First-principles data

Crystal & Space group & System & Method & Remark & Result \\
\hline
Ti3Ta & Imm2 & (100) surface, 7.0 Å film & r2SCAN+D3(BJ)-ATM+SOC & - & density of electronic states g(E) within roughly 0.2 eV on either side of the Fermi level 1.296 states/eV per atom \\
Cd3LiKO4 & Cm & - & DFT (PBEsol) & - & heat of formation -1.2 eV atom⁻¹ \\
Sr3Ir2Ga4 & C2/m & - & DFT (r2SCAN) & - & density of electronic states g(E) within roughly 0.4 eV on either side of the Fermi level 0.558 states/eV per atom \\
LaCaBa & P4/nmm & - & HSE12s & - & density of electronic states g(E) within roughly 0.4 eV on either side of the Fermi level 1.242 states/eV per atom \\
Ga4In2Te5Se & Cm & - & r2SCAN+D3(BJ) & - & a-axis lattice constant 17.73 Å; lattice parameter b 4.112 Å; cell length c 10.68 Å; ρ 5.393 g cm⁻³; mean NN distance 2.600 Å; conventional unit-cell parameter β 104.2 ° \\
(001) GaPt3Fe surface & C2/c & 6.6 Å film & DFT (r2SCAN) & - & workfunction 5.0 eV \\
(100) trirutile zinc tantalate surface & - & 7.1 Å film & DFT (r2SCAN) & - & ionisation energy 7.7 eV \\
Bi4Sb2Se4Te5 & Cm & sheet, 2 layers & r2SCAN+rVV10 & doubtful & electron affinity χ 4.6 eV \\
Y2PTe & R-3m & neutral Te vacancy, 28-atom cell, from the pure elements & DFT (PBEsol) & - & E_f 3.6 eV \\
Al6Cu2Ni3Co & Amm2 & neutral antisite Cu on the Ni sublattice (Cu(Ni)) (site 1 of 3), 24-atom cell, from the pure elements & hybrid DFT (HSE06) & doubtful: it includes the strain energy of another functional's geometry & E_f 0.1 eV \\
Ti3TaNb2Ru6 & P-3m1 & neutral Ti-on-Nb antisite, 36-atom cell, from the pure elements & hybrid DFT (HSE06) & doubtful: it includes the strain energy of another functional's geometry & E_f -1.5 eV \\
(100) SnPb4Te5 surface & I4/mmm & 9.1 Å film & HSE03 & doubtful: it includes the strain energy of another functional's geometry & specific surface energy 0.2 J/m² \\
CuNi4Ca2Ge3 & P-4m2 & neutral vacant Ni site (Va(Ni)) (site 1 of 3), 30-atom cell, from the pure elements & MACE-MPA-0 (machine-learned potential) & - & E_f 1.0 eV \\
In3Ga3AsP5 & Pm & - & GFN1-xTB (tight binding) & - & highest Γ-point phonon frequency of the simulation cell 370.8 cm⁻¹; ΔH_mix relative to InGaP2 (Cmmm) and InGaAs2 (Cmmm) -11.31 meV/atom \\
GdPdBi & F-43m & - & PBEsol+SOC & - & magnetic moment 2.3 μB per atom \\
RhScGe & Pnma & substitutional Y impurity at the Sc site (Y(Sc)), 1 in 8 & WC & doubtful: it includes the strain energy of another functional's geometry & substitution energy 0.1 eV \\
Zn3SeTe2 & Cc & - & DFT-LDA & - & conduction-band effective mass 0.07 m_0 \\
zinc bromide (ZnBr2) & - & neutral vacant Br site (Va(Br)) in a sheet, 36-atom cell & DFT (r2SCAN) & - & workfunction 3.4 eV \\
ordered KI0.25Cl0.75 & Pm-3m & - & AM05 & - & directionally averaged hole effective mass (harmonic mean) 1.367 m_0; shear modulus (VRH average) 7.83 GPa; Young's modulus (Voigt–Reuss–Hill average) 19.71 GPa; highest Γ-point phonon frequency of the simulation cell 163.3 cm⁻¹; ΔH_mix relative to KCl (Fm-3m) and KI (Fm-3m) 41.30 meV/atom; Poisson's ratio (Hill) 0.258 \\
CsRbPuO2Br4 & Cm & - & hybrid DFT (HSE06) & - & theoretical E_gap 2.0 eV \\
SrLaAsS & R3m & (11-20) surface, 4.3 Å film & hybrid DFT (HSE06) & - & theoretical minimum vertical band gap 2.316 eV \\
In2PdZr & Cmcm & - & DFT (PBEsol) & - & lowest zone-centre optic mode frequency (negative when imaginary) 55.95 cm⁻¹ \\
YHBrI & P6_3mc & - & HSE06+D3 & - & a-axis lattice constant 3.898 Å; cell length c 15.09 Å; ρ 4.962 g cm⁻³; mean NN distance 2.625 Å; mean interlayer d-spacing 7.545 Å \\
VZrTe4 & P2/m & - & TM & - & magnetic moment 0.2 μB per atom \\
(100) AgLuTe2 surface & P-42_1m & 13.7 Å film & WC & doubtful: it includes the strain energy of another functional's geometry & specific surface energy 0.5 J/m² \\
MnTlCs2Cl6 & - & (110) film, about 8 Å thick (on the ordered crystal's own axes), with Br for the outermost Cl & DFT-LDA & - & theoretical E_gap 0.0 eV \\
Sc3SiC & Pm-3m & substitutional Al impurity at the Si site (Al(Si)), 1 in 7 & hybrid DFT (HSE06) & - & density of electronic states g(E) within roughly 0.4 eV on either side of the Fermi level 0.351 states/eV per atom \\
BiNbTi6 & Amm2 & - & hybrid DFT (HSE06) & - & theoretical E_gap 0.0 eV \\
ZrP2O6F2 & P-3m1 & sheet, 2 layers & HSE06+D3 & - & ionisation energy 9.2 eV \\
GaNi5Se2 & - & neutral vacant Se site (Va(Se)) in a sheet, 32-atom cell, from the pure elements & SCAN+rVV10 & doubtful: it includes the strain energy of another functional's geometry & E_f 2.9 eV \\
Al2WV3C2 & P3m1 & substitutional Nb impurity at the vanadium site (Nb(V)) (site 3 of 3), 1 in 12 & DFT (r2SCAN) & - & density of electronic states g(E) within roughly 0.4 eV on either side of the Fermi level 0.542 states/eV per atom \\
sodium sulfite (Na2SO3) & P-3 & neutral vacant Na site (Va(Na)) (site 1 of 3), 36-atom cell, from the pure elements & DFT (r2SCAN) & - & E_f 3.9 eV \\